DFT results

According to DD-PBE0 on HSE06 geometries, the hydrogen interstitial adjacent to the hydrogen interstitial in alpha-quartz germanium dioxide (P3$_1$21) (charge +1, spin 1/2, about C1 symmetry, nucleus: Ge with 4 O at 1.73 to 1.74 Å, 3.3 Å from the atom with the most spin) (remark: this charge is never the stable one) has a C$_Q$(⁷³Ge) of 10.3 MHz and a Voronoi atomic spin population ρ of 0.014 electrons. At the PBEsol on HSE06 geometries level, a substitutional germanium impurity at the aluminum site adjacent to a substitutional silicon impurity at the aluminum site in wurtzite aluminum nitride (charge +1, spin 1/2, about Cs symmetry, nucleus: Ge with 4 N at 1.93 to 2.24 Å, part of the defect and with the most spin) (remark: this charge is never the stable one) shows a C$_Q$(⁷³Ge) of 12.6 MHz and a Voronoi atomic spin population ρ of 0.282 electrons. According to HSE06, Ge on La's site next to a vacancy of La in hexagonal La2O3 (P-3m1) (charge -1, spin 1/2, about C1 symmetry, nucleus: Ge with 4 O at 1.76 to 1.79 Å, part of the defect, 3.37 Å from the atom with the most spin) (remark: this charge is never the stable one) has a C$_Q$(⁷³Ge) of -19.8 MHz, an electric field gradient asymmetry parameter of 0.74, a Voronoi atomic spin population ρ of -0.002 electrons, a s-orbital spin population in the atom's PAW sphere of -0.001 electrons, an integrated p spin density inside the atomic PAW sphere of -0.001 electrons and a N$_d$↑ − N$_d$↓ in the atom's PAW sphere of 0.001 electrons. According to r²SCAN on HSE06 geometries, a substitutional calcium impurity at the aluminum site adjacent to a substitutional germanium impurity at the aluminum site in α-alumina (charge -1, spin 1/2, about C3 symmetry, nucleus: Ge with 6 O at 2.02 to 2.05 Å, part of the defect and with the most spin) (remark: this charge is never the stable one) has a C$_Q$(⁷³Ge) of 6.94 MHz and a Voronoi atomic spin population ρ of 0.401 electrons. According to r²SCAN on HSE06 geometries, a substitutional aluminum impurity at the silicon site adjacent to a substitutional germanium impurity at the silicon site in 4H-silicon carbide (4H polytype, charge 0, spin 1/2, on the hexagonal site of Si and the hexagonal site of Si, about C1 symmetry, nucleus: Ge with 4 C at 1.95 to 1.98 Å, part of the defect, 4.84 Å from the atom with the most spin) (remark: probably depends on the cell's size) has a C$_Q$(⁷³Ge) of -11.8 MHz and a Voronoi atomic spin population ρ of 0.006 electrons. According to PBEsol on HSE06 geometries, a substitutional germanium impurity at the zirconium site adjacent to a substitutional lanthanum impurity at the zirconium site in monoclinic zirconia (P2$_1$/c) (charge 0, spin 1/2, about C1 symmetry, nucleus: Ge with 6 O at 1.87 to 2.03 Å, part of the defect, 2.92 Å from the atom with the most spin) (remark: a lower, rearranged state exists) has a C$_Q$(⁷³Ge) of 5.59 MHz and a Voronoi atomic spin population ρ of -0.003 electrons. At the HSE06 level, a substitutional germanium impurity at the yttrium site adjacent to a substitutional nitrogen impurity at the oxygen site in cubic yttrium oxide (charge -1, spin 1/2, on the Y site with 6 O at a mean 2.28 Å, about C1 symmetry, nucleus: Ge with 1 N at 1.82 Å and 2 O at 1.91 to 1.95 Å, part of the defect and with the most spin) (remark: this charge is never the stable one) shows a C$_Q$(⁷³Ge) of 65.2 MHz, an electric field gradient asymmetry parameter of 0.25, a Voronoi atomic spin population ρ of 0.468 electrons, a s-orbital spin population in the atom's PAW sphere of 0.194 electrons, an integrated p spin density inside the atomic PAW sphere of 0.155 electrons and a N$_d$↑ − N$_d$↓ in the atom's PAW sphere of 0.007 electrons. At the PBEsol on HSE06 geometries level, Ge on C's site next to Mg on C's site in C (Fd-3m) (charge -1, spin 1/2, about Cs symmetry, nucleus: Ge with 4 C at 1.86 to 2.01 Å and 1 Mg at 2.25 Å, part of the defect, 2.01 Å from the atom with the most spin) shows a C$_Q$(⁷³Ge) of -36.1 MHz and a Voronoi atomic spin population ρ of 0.015 electrons.